According to GGA-PBE, CsCl-type nickel monoaluminide (-2% uniaxial strain along [111]) has a softest optical mode frequency at q = 0 (negative if unstable) of 290.1 cm⁻¹.